DFT results

Crystal	Space group	Case	Theory	Remark	Result
Hf3ZrO8	Pmm2	neutral Hf vacancy (site 2 of 2), 24-atom cell	DFT-PBEsol	doubtful	net spin magnetisation per cell 4 μB
monoclinic Zr3Ge3N8	C2	Al at the Ge position (site 2 of 2), 1/6 substitution	TPSS	-	net spin magnetisation per cell 1 μB; maximum site-projected spin moment 0.118 μB
rhombohedral TiVAl2O6	R-3	neutral Al on the vanadium site, 40-atom supercell	DFT-PBEsol	-	net spin magnetisation per cell 10 μB; maximum site-projected spin moment 2.158 μB
monoclinic Cd4SSe3	Cm	As at the Se position (site 1 of 3), 1/12 substitution	vdW-DF-cx	doubtful: the moment doesn't fit the electron count, so bands are partly filled on this k-mesh	net spin magnetisation per cell 0.556 μB; maximum site-projected spin moment 0.227 μB
rhombohedral Cr2S3	R-3	neutral vacant Cr site (site 3 of 3), 30-atom supercell	r2SCAN+rVV10	doubtful: the moment doesn't fit the electron count, so bands are partly filled on this k-mesh	net spin magnetisation per cell 1.586 μB; maximum site-projected spin moment 2.445 μB
orthorhombic BaTiO3	C2221	neutral Ti on the Ba site (site 1 of 2), 30-atom supercell	DFT-r2SCAN	-	net spin magnetisation per cell 1.999 μB; maximum site-projected spin moment 0.810 μB
MgSiO3	C2/m	Al substituting for Si, 16.7% Al	DFT-PBEsol	-	net spin magnetisation per cell 1 μB; maximum site-projected spin moment 0.346 μB
2H-MoS2	-	Bi at the Mo position, +1% biaxial strain in the (0001) plane, 1/8 doping	DFT (LDA)	doubtful: the moment doesn't fit the electron count, so bands are partly filled on this k-mesh	net spin magnetisation per cell 0.804 μB; maximum site-projected spin moment 0.141 μB
InGaAl3N5	R3m	Hg substituting for In, 1 in 4	DFT-PBE	doubtful	net spin magnetisation per cell 1 μB
β-GaS	P63/mmc	neutral Ga vacancy, 32-atom cell	PBEsol+D3(BJ)	-	net spin magnetisation per cell 1 μB; maximum site-projected spin moment 0.161 μB
trigonal MgAlInTiN4	P3m1	neutral vacant Mg site, 32-atom supercell	DFT-PBE	doubtful: the moment doesn't fit the electron count, so bands are partly filled on this k-mesh	net spin magnetisation per cell 1.474 μB; maximum site-projected spin moment 0.140 μB
KNaH2S2	Pm	neutral H vacancy (site 2 of 2), 36-atom cell	DFT (LDA)	-	net spin magnetisation per cell 0.999 μB; maximum site-projected spin moment 0.392 μB
tetragonal TaNbCo6	P4/mmm	Cu at the Co position (next to 8 Co and 4 Ta), dopant: Cu, 16.7%	DFT-PBE	-	net spin magnetisation per cell 0.950 μB; maximum site-projected spin moment 0.437 μB
trigonal InAlP2	P3m1	Si at the Al position, 1/9 substitution	HSE03	doubtful	net spin magnetisation per cell 1 μB
Be5ZnO6	Cm	neutral Be vacancy (site 5 of 5), 36-atom cell	DFT-r2SCAN	-	net spin magnetisation per cell 2 μB; maximum site-projected spin moment 0.329 μB
TiO2-II	Pbcn	Ga substituting for Ti, 25% Ga	DFT-PBEsol	-	net spin magnetisation per cell 1 μB; maximum site-projected spin moment 0.319 μB
monoclinic GeSi2N4	P21/m	C at the N position (site 3 of 4), 1/16 substitution	DFT-PBEsol	-	net spin magnetisation per cell 1 μB; maximum site-projected spin moment 0.385 μB
rhombohedral Pb2TeS	R-3m	B at the S position, 1/7 substitution	DFT-PBEsol	-	net spin magnetisation per cell 1.074 μB; maximum site-projected spin moment 0.183 μB
monoclinic CrPS4	C2/m	neutral P on the Cr site, 36-atom supercell	rVV10	-	net spin magnetisation per cell 15 μB; maximum site-projected spin moment 2.598 μB
antifluorite Li2Se	-	Cl at the Se position, 1/16 substitution	DFT-r2SCAN	doubtful	net spin magnetisation per cell 0.081 μB; maximum site-projected spin moment 0.001 μB
orthorhombic Ba2SrZr2SnO9	Cmmm	Cl at the O position (site 2 of 4), 1/18 substitution	r2SCAN+rVV10	doubtful	net spin magnetisation per cell 0.333 μB; maximum site-projected spin moment 0.028 μB
monoclinic ScInAl2N4	Pm	neutral vacant N site (next to 1 Al, 2 In and 1 Sc), 32-atom supercell	DFT-PBE	doubtful: the moment doesn't fit the electron count, so bands are partly filled on this k-mesh	net spin magnetisation per cell 0.776 μB; maximum site-projected spin moment 0.059 μB
tetragonal Li2CaSiO4	I-42m	neutral vacant Ca site, 32-atom supercell	rSCAN	-	net spin magnetisation per cell 2 μB; maximum site-projected spin moment 0.276 μB
rock-salt BaTe	Fm-3m	neutral Te vacancy, 32-atom cell	DFT (LDA)	doubtful: the moment doesn't fit the electron count, so bands are partly filled on this k-mesh	net spin magnetisation per cell 0.750 μB; maximum site-projected spin moment 0.016 μB